DFT results

crystal, symmetry, theory, remark, enthalpy of mixing ΔH_mix from the F-43m end members MgCuSn and MgAuSn [meV per atom]
Au3CuMg4Sn4, "P-43m, No. 215", PBE, doubtful, -3.531
Mg2CuAuSn2, P-4m2, PET-MAD-S 1.6 (machine-learned potential), -, 2.010